With DFT (r2SCAN), we obtain for an O-vacancy defect with 2 added H near the interface of amorphous SiO₂ on amorphous InGaZnO₄, model 2 (distance from interface 1 into the amorphous InGaZnO₄: 1.2 Å) (remark: one site in one model; one charge is only metastable; the passivant doesn't stay bonded at the defect; the defect moves or rebonds away from this site; includes a wider rearrangement of the stack; an unsure charge correction; the same calculation in HSE06 missed its lab check) an E(+4/+3) − EV, with EV of amorphous InGaZnO₄ of 5.39 eV and an E(+4/+2) − EV, with EV of amorphous InGaZnO₄ of 2.88 eV.